crystal & case & functional & remark & result \\
\hline
Ag in fcc Rh (at the Σ5 (001) twist GB) & sitting substitutionally on Rh positions, solute excess counted as 1.38 solute atoms per nm² & r²SCAN + Landauer transport & this method missed its lab check on pure metals' clean boundaries; may not be converged & Δγ$_{GB}$ (specific resistance change from the clean GB) 0.041 fΩ m²; AR 0.439 fΩ m²; mean electron reflection probability 51.1 %; specific Landauer conductance (per unit area) 1.164 ×10¹⁵ S/m² \\
interstitial C at the asymmetric 52.2° grain boundary (3 -4 0)/(2 -11 10) (Σ75) in fcc Ir & site ranked 145 of 160 from the most stable by a learned potential, 0.9 solute atoms per nm² & r²SCAN + Landauer transport & this method missed its lab check on pure metals' clean boundaries; it moved off that site as it relaxed & Δγ$_{GB}$ (specific resistance change from the clean GB) 0.031 fΩ m²; AR 0.618 fΩ m²; mean electron reflectance with the (3 $\bar{4}$ 0) grain as the incident side 55.9 %; mean electron reflectance with the (2 $\bar{1}$1 10) grain as the incident side 55.2 %; specific Landauer conductance (per unit area) 0.8992 ×10¹⁵ S/m² \\